Relaxed structures from a DFT study of these cases:
- the reaction Y* + 3 HCl(g) + CO(g) → Y vacancy holding 3 H + YCl3(CO)(g) at a top Y atom (originally bonded to 5 O) on bare bixbyite Y2O3(111)
- the etch reaction 1/2 Y2O3(s) + 3 HCl(g) + CO(g) → YCl3(CO)(g) + 1.5 H2O(g) of bulk Y2O3 (Ia-3)
- a top Y atom (originally bonded to 5 O) carrying 3 Cl (the surface has 3 H on its O atoms) on bare bixbyite Y2O3(111)
- the reaction YCl3* + CO(g) → YCl3(CO)* at a top Y atom (originally bonded to 5 O) on bare bixbyite Y2O3(111)
- the reaction YCl3(CO)* + 3 H* (on O) → Y vacancy holding 3 H + YCl3(CO)(g) at a top Y atom (originally bonded to 5 O) on bare bixbyite Y2O3(111)
- a top Y atom (originally bonded to 5 O) carrying 3 Cl and 1 CO (the surface has 3 H on its O atoms) on bare bixbyite Y2O3(111)

They can include metastable forms and reference structures, such as a clean host or a free molecule. Learned potentials proposed many of the starting structures, and made any amorphous part.

A slab (Cl3H3O72Y48), relaxed in r2SCAN+rVV10 with the first 40 atoms held:
126
Lattice="14.9658 0 0 -7.4829 12.9608 0 0 0 27.5" pbc="T T F"
O -0.028 6.558 6
O -1.793 9.699 6
O 1.81 9.658 6
O 3.585 6.307 6.317
O -3.818 6.697 6.316
O 0.222 12.912 6.317
O 9.199 3.11 6.449
O 7.665 6.412 6.45
O 10.955 0.029 6.457
O 5.573 3.434 6.451
O 2.027 3.454 6.459
O 9.457 9.473 6.458
Y -0.003 8.639 6.75
Y 7.278 2.026 6.811
Y 9.565 5.29 6.811
Y 5.596 5.64 6.811
Y -1.866 5.791 6.893
Y 3.394 8.45 6.894
Y -1.538 11.675 6.894
Y 11.103 2.109 7.04
Y 3.754 2.286 7.041
Y 1.62 5.534 7.039
Y 7.582 8.562 7.041
Y -3.504 8.785 7.039
Y 1.873 11.597 7.039
Y 0.318 2.337 7.259
Y -5.621 11.512 7.259
Y 5.294 12.068 7.259
O 1.976 0.774 7.368
O 13.301 1.325 7.368
O 7.161 10.857 7.368
O 5.379 0.816 7.641
O 11.563 4.25 7.64
O 5.496 7.889 7.642
O -0.355 4.382 7.806
O 3.86 10.463 7.805
O -3.515 11.071 7.805
O -1.696 7.598 8.076
O 1.743 7.694 8.076
O -0.058 10.624 8.076
O 7.579 2.269 9.047
O 5.687 5.262 9.005
O 9.202 5.372 9.022
O 11.02 1.893 9.209
O 3.607 2.476 9.197
O 7.819 8.591 9.202
O 2.003 5.138 9.339
O -4.07 8.639 9.344
O -5.815 11.669 9.423
O 2.022 12.13 9.377
O 0.274 2.091 9.454
O 5.526 12.153 9.461
Y 2.138 0.875 9.8
Y 5.616 1.318 9.83
Y 11.054 4.215 9.817
Y 5.824 7.458 9.791
Y 13.093 1.392 9.875
Y 7.198 10.658 9.865
Y 0.022 4.317 9.984
Y -3.774 10.78 9.992
Y 3.723 10.773 9.998
Y 9.133 1.174 10.247
Y 3.941 4.484 10.18
Y 1.82 7.278 10.193
Y 9.359 7.27 10.206
Y -2.135 7.758 10.177
Y 0.243 10.891 10.219
Y 7.483 4.308 10.308
O -0.264 6.499 10.561
O 1.962 9.471 10.635
O -1.786 9.945 10.597
O -1.974 3.505 10.701
O 5.467 9.472 10.692
O -3.431 12.947 10.661
O 3.923 6.767 10.808
O 7.206 0.033 10.944
O 11.343 6.204 10.886
O 5.623 3.169 11.045
O 7.331 6.454 11.036
O 9.484 3.352 11.088
O 1.683 0.971 11.958
O 7.635 10.945 12.031
O 13.014 1.001 12.098
O 0.356 4.22 12.233
O -4.11 10.621 12.181
O 3.646 11.161 12.155
O 3.379 4.414 12.382
O 9.468 7.673 12.377
O 9.416 0.964 12.504
O -1.845 7.838 12.51
O 0.136 10.551 12.56
O 7.507 4.221 12.667
Y -0.286 6.302 12.733
O 1.603 7.395 12.719
Y -2.07 10.014 12.849
Y -1.516 3.159 12.941
Y 2.159 9.657 12.891
Y -3.884 12.867 12.882
Y 3.715 6.615 12.992
Y 5.65 9.94 12.968
Y 1.905 2.812 13.11
Y -3.602 6.713 13.104
Y 0.091 12.636 13.148
Y 14.842 -0.001 13.161
Y 9.168 3.053 13.193
Y 5.364 3.566 13.191
Y 7.475 6.502 13.216
Y 9.118 9.69 13.246
Y 3.898 12.893 13.339
O -2.061 5.205 13.521
O 3.982 8.674 13.567
O -1.967 12.092 13.569
O 3.851 1.952 13.652
O 7.24 8.629 13.728
O 5.501 5.705 13.777
O 0.052 2.043 13.991
O 5.675 11.878 14.038
O -5.689 11.933 14.232
O -3.777 8.829 14.327
O 2.011 11.693 14.351
Cl 11.392 2.366 14.733
Cl 7.204 1.916 14.776
Cl 9.56 5.4 14.77
H -5.618 12.107 15.176
H -3.685 8.804 15.283
H 1.98 11.625 15.309

A slab (CCl3H3O73Y48), relaxed in r2SCAN+rVV10 with the first 40 atoms held:
128
Lattice="14.9658 0 0 -7.4829 12.9608 0 0 0 27.5" pbc="T T F"
O -0.028 6.558 6
O -1.793 9.699 6
O 1.81 9.658 6
O 3.585 6.307 6.317
O -3.818 6.697 6.316
O 0.222 12.912 6.317
O 9.199 3.11 6.449
O 7.665 6.412 6.45
O 10.955 0.029 6.457
O 5.573 3.434 6.451
O 2.027 3.454 6.459
O 9.457 9.473 6.458
Y -0.003 8.639 6.75
Y 7.278 2.026 6.811
Y 9.565 5.29 6.811
Y 5.596 5.64 6.811
Y -1.866 5.791 6.893
Y 3.394 8.45 6.894
Y -1.538 11.675 6.894
Y 11.103 2.109 7.04
Y 3.754 2.286 7.041
Y 1.62 5.534 7.039
Y 7.582 8.562 7.041
Y -3.504 8.785 7.039
Y 1.873 11.597 7.039
Y 0.318 2.337 7.259
Y -5.621 11.512 7.259
Y 5.294 12.068 7.259
O 1.976 0.774 7.368
O 13.301 1.325 7.368
O 7.161 10.857 7.368
O 5.379 0.816 7.641
O 11.563 4.25 7.64
O 5.496 7.889 7.642
O -0.355 4.382 7.806
O 3.86 10.463 7.805
O -3.515 11.071 7.805
O -1.696 7.598 8.076
O 1.743 7.694 8.076
O -0.058 10.624 8.076
O 5.636 5.284 8.944
O 7.612 2.3 9.011
O 9.221 5.342 9.003
O 3.632 2.457 9.209
O 7.812 8.555 9.216
O 10.941 1.992 9.261
O 2.006 5.104 9.327
O 0.259 2.069 9.433
O -4.049 8.633 9.362
O -5.813 11.673 9.44
O 2.028 12.139 9.371
O 5.507 12.15 9.446
Y 5.585 1.302 9.831
Y 11.157 4.279 9.751
Y 5.781 7.473 9.829
Y 2.123 0.888 9.882
Y 13.113 1.386 9.858
Y 7.341 4.381 9.896
Y 7.197 10.644 9.857
Y 0.036 4.282 10.017
Y -3.747 10.779 10.015
Y 3.73 10.785 10.025
Y 3.92 4.462 10.196
Y 1.832 7.229 10.211
Y 9.389 7.275 10.242
Y -2.057 7.741 10.218
Y 0.249 10.878 10.241
Y 9.103 1.089 10.25
O -0.247 6.418 10.607
O 1.973 9.463 10.578
O -1.732 9.931 10.633
O 12.947 3.488 10.68
O 5.44 9.465 10.683
O -3.455 12.959 10.705
O 7.16 0.028 10.854
O -3.576 6.218 10.853
O 3.932 6.683 10.855
O 5.793 3.221 11.02
O 7.314 6.347 11.022
Cl 9.312 3.843 11.72
O 13.207 0.935 11.998
O 1.644 1.097 12.036
O 7.598 10.868 11.989
O 0.265 4.057 12.215
O -4.053 10.518 12.163
O 3.631 11.1 12.236
O 3.411 4.249 12.272
O 9.513 0.844 12.381
O 9.466 7.606 12.405
O 1.634 7.385 12.513
O -1.758 7.781 12.565
O 0.237 10.64 12.648
Y 2.162 9.518 12.791
Y -1.744 3.102 12.939
Y -0.161 6.146 12.859
Y -2.013 9.991 12.89
Y 5.603 9.91 12.991
Y -4.007 12.825 13.005
Y 3.632 6.39 13.12
Y -3.553 6.686 13.12
Y -0.094 12.854 13.099
Y 5.413 3.284 13.199
Y 7.508 6.635 13.205
Y 7.52 12.8 13.155
Y 11.573 0.054 13.258
Y 1.929 3 13.275
Y 9.171 9.786 13.31
O -2.064 5.169 13.566
O 5.672 5.461 13.591
O 3.989 8.51 13.55
O -2.03 12.074 13.575
O 7.218 2.065 13.701
O 7.24 8.631 13.749
O 3.803 1.94 13.772
O 11.485 2.181 13.967
Y 9.358 2.408 13.997
O 5.743 11.848 14.021
O -5.691 11.862 14.05
O -0.053 2.028 14.258
O -3.741 8.768 14.342
O 1.804 5.209 14.357
Cl 9.379 5.229 14.757
H -0.272 1.956 15.192
Cl 1.872 12.696 15.184
H 1.725 5.315 15.309
H -3.645 8.804 15.298
C 9.376 2.501 16.691
O 9.452 2.485 17.811
